Calculated properties

Calculations on CoIr (I41/amd) with r2SCAN yield a field gradient Vzz (Co) of 3.04 ×10²¹ V/m², a field gradient's asymmetry (Co) of 0.00, a quadrupole coupling size (Co) of 30.9 MHz and a highest NQR line (Co) of 6.61 MHz.

With r2SCAN, we obtain for Zr3NiAu2Zn3 (P-62m) a width of hyperbolic range of 0.00 eV and a mean interband ε2 from 800 to 2500 nm of 36.

With r2SCAN shifted to the HSE06 gap, we obtain for Pa2O4S (#166) a refractive index at long wavelengths of 2.82, an electronic permittivity of 7.94, a refractive index at 589 nm of 3.17, a birefringence at long wavelengths of 0.024, a birefringence at 589 nm of 0.018 and an onset of direct absorption at 1 per μm of 2.56 eV.

With r2SCAN, we obtain for Ca3Pd4Sb2 (#12) a states at the Fermi level per eV per atom of its element (Ca 3d) of 0.13, a states at the Fermi level per eV per atom of its element (Pd 4d) of 0.15, a states at the Fermi level per eV per atom of its element (Sb 5s) of 0.011 and a states at the Fermi level per eV per atom of its element (Sb 5p) of 0.31.

With r2SCAN+rVV10, we obtain for KAgSe (#194) a distance to the next valence band of 0.00 eV.

Calculations on Rh2ZrGe (#63) with r2SCAN yield an interband ε2 (3 eV) of 16 and an interband ε2 (5 eV) of 12.

With r2SCAN+rVV10 shifted to the HSE06 gap, we obtain for C20H16F8I4O4 (P-1) a refractive index at 589 nm (at 22° from a) of 1.58, a refractive index at 589 nm (nearly perpendicular to the ac plane) of 1.79 and a refractive index at 589 nm (at 7° from c) of 1.91.

Calculations on CuInV4S8 (#119) with r2SCAN yield an elastic constant (C11) of 157 GPa, an elastic constant (C12) of 59.1 GPa, an elastic constant (C13) of 72.5 GPa, an elastic constant (C33) of 118 GPa, an elastic constant (C44) of 50.3 GPa and an elastic constant (C66) of 37.5 GPa.

With r2SCAN+U, we obtain for Ba4Fe3O10 (#139) a calculated band gap of 0.0 eV.

Calculations on Sr2VWO6 (Fm-3m) with HSE06 yield a calculated band gap of 0.9 eV.

With r2SCAN, we obtain for Sc2Ir5B2P (#127) an absorption of a small sphere in water (400 to 700 nm) of 11 μm²/μm³ and an absorption of a small sphere in water (700 to 1350 nm) of 5.0 μm²/μm³.

Calculations on Y2Pt4GaAl3 (#115) with r2SCAN yield a plasma frequency of 4.02 eV, a rms Fermi velocity of 4.71 ×10⁵ m/s, a resistivity times mean free path of 15.9 ×10⁻¹⁶ Ω m², a lowest plasma frequency of 2.53 eV, a highest plasma frequency of 4.59 eV and a resistivity times mean free path along best axis of 12.3 ×10⁻¹⁶ Ω m².

With r2SCAN, we obtain for YZn3 (#63) a permittivity at 633 nm (ε1) of -11 and a permittivity at 633 nm (ε2) of 14.

With r2SCAN+U, we obtain for Ag2FeF6 (#12) a magnetisation of 0.38 T and a spin polarisation at Fermi level of 100 %.

Calculations on YbMnO4 (I41/amd) with r2SCAN+U yield a sizes of spin moments (with spin-orbit coupling, Yb) of 0.73 μB, a sizes of spin moments (with spin-orbit coupling, Mn) of 1.53 μB and a net spin moment (with spin-orbit coupling) of 1.13 μB per formula unit.

With r2SCAN, we obtain for BaNi3Ag2 (#191) a states at the Fermi level of 0.86 per eV per atom.

With r2SCAN, we obtain for CuPuF6 (#2) an electron density of states mass of 14 m_e, an effective density of conduction states at 300 K of 1.2e+21 per cm³, a distance to the next conduction band of its spin of 0.10 eV, a distance to the conduction bottom of the other spin of 1.05 eV, a hole mass of 3.7 m_e and a hole density of states mass of 2.9 m_e.

Calculations on La2MgPt4Zn3 (#115) with r2SCAN yield a nearest neighbours (Pt–Zn) of 2.53 Å, a nearest neighbours (Mg–Pt) of 2.65 Å and a nearest neighbours (La–Zn) of 3.21 Å.

With r2SCAN, we obtain for MgMnB4 (#65) a volume of 9 Å³/atom.

With r2SCAN, we obtain for Y2NiRu3 (R-3m) a nearest neighbours (Ru–Ru) of 2.61 Å, a nearest neighbours (Ni–Ru) of 2.64 Å and a nearest neighbours (Y–Ru) of 3.06 Å.

Calculations on Au6Zn2Ge (#12) with r2SCAN yield a field gradient Vzz (Zn) of 3.72 ×10²¹ V/m², a field gradient's asymmetry (Zn) of 0.33, a quadrupole coupling size (Zn) of 11.0 MHz, a highest NQR line (Zn) of 3.23 MHz, a field gradient Vzz (Ge) of 10.2 ×10²¹ V/m² and a field gradient's asymmetry (Ge) of 0.57.

Calculations on Fe6Zn2CN (#12) with r2SCAN yield an electrons per atom (filled shells, N 2p) of 4.4 and a band centre from the Fermi level (filled shells, N 2p) of -7.10 eV.

With r2SCAN, we obtain for Pd3AuZn8 (#12) a permittivity at 633 nm (ε1) of -6.6 and a permittivity at 633 nm (ε2) of 9.3.

With r2SCAN shifted to the HSE06 gap + spin-orbit coupling, we obtain for wittichenite (BiCu3S3) a refractive index at long wavelengths of 3.14, an electronic permittivity of 9.89, a refractive index at 589 nm of 3.78, a birefringence at long wavelengths of 0.221, a birefringence at 589 nm of 0.326 and an onset of direct absorption at 1 per μm of 1.55 eV.